Crystal & Case & Functional & Remark & Initial-state O 1s binding energy relative to the average for oxygen in the defect-free film [eV] & Initial-state O 1s core-level shift (CLS) from the same atom's binding energy in the pristine structure [eV] \\
\hline
amorphous InGaZnO$_4$ generated with a cooling rate of 270 K/ps & O atom (bonded to 1 In, 1 Ga and 2 Zn; 2.65 Å from the defect) at an O vacancy (charge 0; the missing O was bonded to 1 Ga and 2 Zn; nearest metals Ga at 1.5 Å, Zn at 1.7 Å, Zn at 1.9 Å, Ga at 2.7 Å and Ga at 2.7 Å) & DFT-r2SCAN & not checked against measurements; a learned potential made the glass; includes a lasting rearrangement of the glass; with the core hole its sign may differ & 0.42 & -0.04 \\